DFT results

tetragonal Ga₂LaPt₂ in I4/mmm, No. 139 | r²SCAN | mean interband ε″ (800–2500 nm): 32
tetragonal Ge₂HfNbSb₂ in P4mm, No. 99 | r²SCAN | mean interband ε″ (800–2500 nm): 18
orthorhombic GePd₆Sc in Amm2, No. 38 | r²SCAN | mean interband ε″ (800–2500 nm): 42
monoclinic As₂Ba₂NRu₂ in C2/m, No. 12 | r²SCAN | mean interband ε″ (800–2500 nm): 21
rhombohedral AgAl₂Sc₄Zn in R3̄m, No. 166 | r²SCAN | mean interband ε″ (800–2500 nm): 22
hexagonal Al₃Ge₂RhZr₃ in P6̄2m, No. 189 | r²SCAN | mean interband ε″ (800–2500 nm): 30
trigonal FeO₆Rh₂ in P3̄1m, No. 162 | r²SCAN+U | mean interband ε″ (800–2500 nm): 12
ZrRuAl in Cmcm | r²SCAN | mean interband ε″ (800–2500 nm): 26
tetragonal AuFeMn₂N in P4/mmm, No. 123 | r²SCAN | mean interband ε″ (800–2500 nm): 22
Au2PdGa in Fmmm | r²SCAN | mean interband ε″ (800–2500 nm): 36
tetragonal Ag₆P₅Sr₂ in I4/mmm, No. 139 | r²SCAN | mean interband ε″ (800–2500 nm): 9.5
tetragonal Au₁₄CuMg in P4/mmm, No. 123 | r²SCAN | mean interband ε″ (800–2500 nm): 16
tetragonal AlSnTi₂ in P4/mmm, No. 123 | r²SCAN | mean interband ε″ (800–2500 nm): 35
orthorhombic Ag₂BaGaSe₄ in I222, No. 23 | r²SCAN+rVV10 | mean interband ε″ (800–2500 nm): 6.0
trigonal BaLaPd₂Sb₂ in P3̄m1, No. 164 | r²SCAN+rVV10 | mean interband ε″ (800–2500 nm): 12
orthorhombic NbNiP₂ in Pnma, No. 62 | r²SCAN | mean interband ε″ (800–2500 nm): 35
tetragonal Mn₅ScV₄ in P4/mmm, No. 123 | r²SCAN | mean interband ε″ (800–2500 nm): 27
trigonal BaIn₂LaSn₂ in P3̄m1, No. 164 | r²SCAN | mean interband ε″ (800–2500 nm): 10
hexagonal B₂IrRu in P6̄m2, No. 187 | r²SCAN | mean interband ε″ (800–2500 nm): 14
hexagonal InNdZn in P6₃/mmc, No. 194 | r²SCAN | mean interband ε″ (800–2500 nm): 28
monoclinic Ta₂Te₃ in C2/m, No. 12 | r²SCAN+rVV10 | mean interband ε″ (800–2500 nm): 12
trigonal IrRh₂ in P3̄m1, No. 164 | r²SCAN | mean interband ε″ (800–2500 nm): 64
monoclinic PdSiTe₄ in C2/m, No. 12 | r²SCAN+rVV10 | mean interband ε″ (800–2500 nm): 28
tetragonal AgAl₃Sc₄ in I4/mmm, No. 139 | r²SCAN | mean interband ε″ (800–2500 nm): 20